Computed values

When O4 Pt1 Se1 (space group Cmcm, orthorhombic) (external pressure of 7.5 GPa) is calculated with PBEsol (remark: doubtful), the directionally averaged hole effective mass (harmonic mean) is 1.733 m_e.
We ran PBEsol on chalcopyrite CdSiAs₂ (space group I4̄2d, tetragonal) (uniaxial [001] strain of -1%) and found that its directionally averaged hole effective mass (harmonic mean) is 0.103 m_e, its E_strained − E_unstrained is 0.374 meV/atom and its uniaxial normal stress (compression negative) is -0.477 GPa.